ferroelectric lithium tantalate (space group R3c, No. 161), +2.4% biaxial strain in the (0001) plane, other dimensions held | PBEsol | average nearest-neighbour interatomic distance: 1.966 Å | minimum first-shell distance around Li: 2.143 Å | d_max from Li to its first coordination shell: 2.298 Å
LiC (space group Immm, No. 71), +1% biaxial strain in the (010) plane | GW (G₀W₀@PBE) | calculated Eg: 5.42 eV